First-principles data

Cu diffusion in the fcc Au matrix, away from grain boundaries was studied in GGA-PBEsol (remark: the same calculation in r2SCAN missed its lab check), where its migration barrier of the pair of substitutional Cu and a vacancy on Au sites equals 0.64 eV.